{"compound": "cubic perovskite SrNbO3", "space_group": "Pm-3m", "method": "PBEsol", "enthalpy of formation [eV/atom]": -2.93}
{"compound": "hexagonal Ba2PtCuBiSb", "space_group": "P-6m2", "system": "1 + 1 superlattice", "method": "PBEsol", "enthalpy of formation [eV/atom]": -0.75}
{"compound": "monoclinic Pd3Pt3Cu4", "space_group": "P2/c", "system": "2 + 2 superlattice", "method": "rMS-RPBEl", "remark": "doubtful: it includes the strain energy of another functional's geometry", "enthalpy of formation [eV/atom]": -0.05}
{"compound": "orthorhombic Ta2Mo2CoIrRh2", "space_group": "Pmmm", "system": "2 + 2 superlattice", "method": "PET-OMat-S (machine-learned potential)", "enthalpy of formation [eV/atom]": -0.29}